Computed values

r2SCAN ΔSCF on HSE06 geometries gives an O atom (bonded to 1 Si at 1.61 Å and 1 Hf at 1.94 Å with an angle of 135°; 2.8 Å from the defect's centre; 0.4 Å into the amorphous SiO2 from the interface) at an O vacancy (charge 0; 0.3 Å into the amorphous HfO2 from the interface) in a stack of a-HfO<sub>2</sub> on a-SiO<sub>2</sub> (remark: atoms' shifts narrowly missed their lab check; one small model of the interface; includes this model's interface dipole) an O 1s binding energy shift relative to the average inside the defect-free amorphous HfO<sub>2</sub> of 0.09 eV.